Calculations on the reaction Co(acac)3* → Co(CH3C(O)CHC(CH2)O)(acac)2* + H* on Si-terminated CoSi2(111) precovered with 5.4 Cl per nm² (1.49 nm² cell, acac: acetylacetonate) with r²SCAN+rVV10//rev-vdW-DF2 (remark: the same calculation in rev-vdW-DF2 missed its lab check on clean surfaces' barriers) yield an intrinsic activation energy of the surface step, from the adsorbed reactant of 0.90 eV and a transition-state energy relative to that on the clean surface, both referenced to the gas phase of 0.23 eV.